Simulation summary

GaP (gallium phosphide), Si interstitial defect (Si(i)), q = +2, n_def = 1 × 10²⁰ cm⁻³, no scattering by free carriers; HSE06 (partly with r²SCAN force constants) + T-matrix and Boltzmann transport (remark: the same calculation in r2SCAN missed its lab check on dopants that give free carriers; the defect's scattering is probably a little low; from a small supercell, whose images affect the defect strongly); κL (300 K, massless defect, IFC perturbation only): 63.7 W m-1 K-1
4H-silicon carbide, Si-site Sn (Sn(Si)), 4H phase, 1×10^20 cm^-3 neutral defects on hexagonal Si sites, average over crystal directions; PBEsol (partly with r²SCAN force constants) + T-matrix and Boltzmann transport (remark: the same calculation in r2SCAN missed its lab check; from a small supercell, whose images affect the defect strongly); phonon thermal conductivity kph at 300 K for a Casimir length of 20 nm: 25.4 W m-1 K-1; phonon thermal conductivity kph at 300 K for a Casimir length of 100 nm: 53.7 W m-1 K-1; phonon thermal conductivity kph at 300 K for a Casimir length of 1000 nm: 86.1 W m-1 K-1
diamond (carbon), substitutional Ti (Ti(C)), charge state 0, 1×10²⁰ defects per cm³; PBEsol (partly with r²SCAN force constants) + T-matrix and Boltzmann transport (remark: the same calculation in r2SCAN missed its lab check; from a small supercell, whose images affect the defect strongly); phonon thermal conductivity kph at 300 K for a Casimir length of 20 nm: 60.4 W m-1 K-1; phonon thermal conductivity kph at 300 K for a Casimir length of 100 nm: 149 W m-1 K-1; phonon thermal conductivity kph at 300 K for a Casimir length of 1000 nm: 271 W m-1 K-1
alpha-gallium oxide (space group R-3c), Li interstitial defect (Li(i)), charge state +1, free-carrier scattering neglected, defect concentration 1 × 10²⁰ cm⁻³, directionally averaged; r²SCAN + T-matrix and Boltzmann transport (remark: this method missed its lab check on dopants that give free carriers; the defect's scattering is probably a little low); κL (300 K, massless defect, IFC perturbation only): 15.4 W m-1 K-1